When conduction-band electrons in As₂S₅ (C2/c) is calculated with r2SCAN+SOC, the thermoelectric power at 600 K and a carrier density of 1e+18 cm⁻³ is -714 μV/K, the thermoelectric power at 600 K and a carrier density of 1e+19 cm⁻³ is -516 μV/K, the thermoelectric power at 600 K and a carrier density of 1e+20 cm⁻³ is -317 μV/K and the thermoelectric power at 600 K and a carrier density of 1e+21 cm⁻³ is -115 μV/K.
When hole transport in BN (P6̄m2) is calculated with HSE06+SOC, the thermoelectric power at 600 K and a carrier density of 1e+18 cm⁻³ is 776 μV/K, the thermoelectric power at 600 K and a carrier density of 1e+19 cm⁻³ is 578 μV/K, the thermoelectric power at 600 K and a carrier density of 1e+20 cm⁻³ is 379 μV/K and the thermoelectric power at 600 K and a carrier density of 1e+21 cm⁻³ is 180 μV/K.
When hole transport in RhBiS (P2₁3) is calculated with HSE06+SOC, the thermoelectric power at 600 K and a carrier density of 1e+18 cm⁻³ is 601 μV/K, the thermoelectric power at 600 K and a carrier density of 1e+19 cm⁻³ is 420 μV/K, the thermoelectric power at 600 K and a carrier density of 1e+20 cm⁻³ is 230 μV/K and the thermoelectric power at 600 K and a carrier density of 1e+21 cm⁻³ is 83 μV/K.
When conduction-band electrons in ordered Cd₀.₂₅Zn₀.₇₅O (P3m1) is calculated with HSE06+SOC, the thermoelectric power at 600 K and a carrier density of 1e+18 cm⁻³ is -401 μV/K, the thermoelectric power at 600 K and a carrier density of 1e+19 cm⁻³ is -212 μV/K and the thermoelectric power at 600 K and a carrier density of 1e+20 cm⁻³ is -72 μV/K.
We ran r2SCAN+SOC on holes in HfOs (Pm-3m) (remark: The undoped crystal's own electrons and holes change the coefficient by 10 μV/K or more up to 10²¹ per cm³ at 300 K, up to 10²¹ at 600 K and up to 10²¹ at 900 K, and the second set's often at heavier doping and lower temperature too. Those values hang on the overlap, and on giving electrons and holes the same relaxation time. HSE06 gives these bands no gap) and found that its thermoelectric power at 600 K and a carrier density of 1e+18 cm⁻³ is 9 μV/K, its thermoelectric power at 600 K and a carrier density of 1e+19 cm⁻³ is 9 μV/K, its thermoelectric power at 600 K and a carrier density of 1e+20 cm⁻³ is 10 μV/K and its thermoelectric power at 600 K and a carrier density of 1e+21 cm⁻³ is 11 μV/K.
We ran HSE06+SOC on conduction-band electrons in SnBeN₂ (Pna2₁) and found that its thermoelectric power at 600 K and a carrier density of 1e+18 cm⁻³ is -409 μV/K, its thermoelectric power at 600 K and a carrier density of 1e+19 cm⁻³ is -219 μV/K and its thermoelectric power at 600 K and a carrier density of 1e+20 cm⁻³ is -75 μV/K.
We ran r2SCAN+SOC on hole transport in Zr₃Ca₂O₈ (C2/m) and found that its thermoelectric power at 600 K and a carrier density of 1e+18 cm⁻³ is 804 μV/K, its thermoelectric power at 600 K and a carrier density of 1e+19 cm⁻³ is 605 μV/K, its thermoelectric power at 600 K and a carrier density of 1e+20 cm⁻³ is 407 μV/K and its thermoelectric power at 600 K and a carrier density of 1e+21 cm⁻³ is 209 μV/K.
When hole transport in ordered CdSe₀.₂₅S₀.₇₅ (R3m) is calculated with r2SCAN+SOC, the thermoelectric power at 600 K and a carrier density of 1e+18 cm⁻³ is 547 μV/K, the thermoelectric power at 600 K and a carrier density of 1e+19 cm⁻³ is 351 μV/K, the thermoelectric power at 600 K and a carrier density of 1e+20 cm⁻³ is 173 μV/K and the thermoelectric power at 600 K and a carrier density of 1e+21 cm⁻³ is 72 μV/K.